Compound & Space group & Case & Method & Remark & Result \\
\hline
Cu & Fm-3m & cleavage through a sheet of In on Cu sites in the (111) plane, 6.03 In per nm² or 1 per 3 primitive cells of the plane, neutral cell, cut between atomic planes 2.06 Å apart & RPBE on rescaled r2SCAN geometries & not checked against measurements & relaxed work of separation W$_{sep}$ (both surfaces combined) 1.291 J/m2 \\
CH$_3$NH$_2$* → CH$_3$NH* + H* on the Al-terminated NiAl(100) surface & - & - & rev-vdW-DF2 & this method missed its lab check & activation energy (E$_a$) relative to the adsorbed reactant state 0.84 eV; transition-state energy referenced to the vapor-phase reactant -0.64 eV \\
amorphous indium zinc oxide with an atomic In:Zn ratio of 2:1 & - & In atom (bonded to 5 O and 1 H; to 6 O without the defect; 2.28 Å from the defect) at an O vacancy holding two H (charge 0; as two H on metals; the missing O was bonded to 4 In; nearest metals In at 1.7 Å, In at 2.4 Å, In at 2.4 Å, In at 2.8 Å and Zn at 3.7 Å) & r²SCAN & not checked against measurements; a learned potential made the glass; includes a lasting rearrangement of the glass; with the core hole its sign may differ & ΔE$_B$(In 1s, initial state) with respect to the pristine-film In average 0.29 eV; initial-state In 1s core-level shift (CLS) from the same atom's binding energy in the pristine structure 0.49 eV \\
O vacancy near the interface of orthorhombic Hf$_{0.5}$Zr$_{0.5}$O$_2$(100) on amorphous SiO$_2$ & - & 0.3 Å into the orthorhombic Hf0.5Zr0.5O2 from interface 2, total charge 0, reaction: the O vacancy + H2 → 2 H on its cations & HSE06 & one path at one site in one model; an end point may not be fully relaxed; not checked against measurements & IS energy referenced to the separated reactants, neutral site and gas-phase H$_2$ 0.03 eV; apparent reaction barrier measured from the isolated neutral site and gaseous H$_2$ 0.96 eV; E$_{FS}$ − E(site⁰) − E(H$_2$, gas) -0.46 eV \\
P_S in free-standing monolayer 2H-MoS$_2$ under 2% biaxial compressive strain & - & - & rev-vdW-DF2 & - & q at E$_F$ = E$_{VBM}$ + E$_g$/2 -1 e \\
amorphous In-Ga-Zn oxide (In:Ga:Zn = 3:1:1) & - & Zn atom (bonded to 5 O; 3.90 Å from the defect) at an O vacancy with one H 3.6 Å away (charge -1; as H on metal; the missing O was bonded to 2 In and 1 Zn; the metals nearest to the vacant site are In at 1.6 Å, In at 2.1 Å, In at 2.2 Å, Zn at 2.6 Å and Zn at 3.1 Å) & HSE06 on r2SCAN geometries & such values missed their lab check; a learned potential made the glass; it may ionize in a larger cell; metals trap two of the electrons, and in HSE06 such forms are almost never as stable as charge +1 & zinc-67 quadrupolar coupling C_Q 24.5 MHz \\
gaseous Ge(CF3) & - & name: (trifluoromethyl)germanium & binary-encounter-Bethe (BEB) theory on G0W0 levels//ωB97X-D3(BJ) & this method missed its lab check & maximum total electron ionization cross section σ$_{max}$ 8.51 Å² \\
Si diffusion in bulk hcp Ru & - & - & r²SCAN & this method missed its lab check & E$_m$(Si_Ru–V_Ru) 1.79 eV \\
O vacancy in the interfacial region between Al$_2$O$_3$ and the In-terminated InP(001) substrate & - & 1.1 Å into the amorphous Al2O3 from interface 1, the upper cation-terminated (001) face of InP against Al2O3, at a site bonded to 2 Al + 1 In & r²SCAN & one site in one model; the same calculation in HSE06 missed its lab check & ε(+1/0) − E$_{VBM}$, InP 0.93 eV \\
Ti$_2$AlC & #194 & N$_{\mathrm{i}}$ defect, energetically preferred site, N with 3 Al and 2 Ti neighbors, referenced to N$_2$ gas & r²SCAN & not checked against measurements & solution energy without ZPE correction -1.45 eV; E$_{sol}$ (with ZPE) -1.43 eV \\
adsorbed F atom on Rh(100) & - & - & detailed balance with unit sticking on optB88-vdW//rev-vdW-DF2 & the same calculation in rev-vdW-DF2 missed its lab check on binding energies & common logarithm of the desorption rate coefficient k$_{des}$ in s⁻¹ at 200 °C -27.9; common logarithm of the desorption rate coefficient k$_{des}$ in s⁻¹ at 300 °C -20.5; common logarithm of the desorption rate coefficient k$_{des}$ in s⁻¹ at 400 °C -15.3 \\
O vacancy near the interface of amorphous Al$_2$O$_3$ on single-layer WSe$_2$ & - & d = 2.1 Å from interface 2 into a-Al$_2$O$_3$, local coordination 3 × Al & HSE06+D3(BJ) & one site in one model & total spin moment in charge state +2 0.00 μB; d$_{min}$(Al–Al) across the vacancy, q = +2 3.98 Å \\